Calculated properties

Crystal  Space group  Case  Method  Remark  E_vac − E_VBM [eV]
cesium tetrafluoroantimonate(III)  C2  (100)-oriented surface, 3.8 Å slab  mBEEF  -  7.2
Gd2S3  Pnma  (001) surface, 15.1 Å film  r²SCAN  -  4.6
RbSnCl2I(110) surface  P-1  9.2 Å slab  r²SCAN  -  6.4
CdCl2-type nickel dioxide  -  two-dimensional (2D) nanosheet, 2 layers thick  HSE12  -  10.1
BaMgO2 (barium magnesium oxide)  Pnma  (010)-oriented surface, 8.7 Å slab  LDA  -  3.5
Sc2InN3 (scandium indium nitride)  Cmcm  (001)-oriented surface, 6.8 Å slab  TASK  -  3.8
ScSbO4(001) surface  P21/c  13.2 Å slab  HSE06  -  7.9
CsRbIn2O2 (cesium rubidium indium oxide)  Cm  (010)-oriented surface, 3.6 Å slab  r2SCAN+D3(BJ)-ATM  doubtful: the cells may differ in a second way, such as a distortion that only some of them made, so their differences needn't come from the stated change  3.2
K2CdGeSe4  -  thin film exposing the (100) face, film thickness ~8 Å, plane indexed on the ordered lattice  HSE06  -  6.0
MgZn2S2Te(100) surface  Imm2  10.0 Å slab  HISS  -  6.0
NaLiZnSe2 (sodium lithium zinc selenide)  C2/m  (010)-oriented surface, 8.1 Å slab  r²SCAN  -  5.0
Fe2HfF8 (iron hafnium fluoride)  I-42m  (110)-oriented surface, 3.5 Å slab  SOGGA  doubtful: the run may have ended in a false, metastable or unconverged electronic or spin state  6.3
CsBeCl3  C2/m  (110) surface, 7.0 Å film  HSE12  -  7.6
Sn4GeS5Se5  -  two-dimensional (2D) nanosheet  HSE06  doubtful  6.9
AsSeCl  P21/m  sheet, 1 layer  MS2  -  6.1
AgGaSTe  Cc  (010) surface, 4.2 Å film  HISS  -  6.5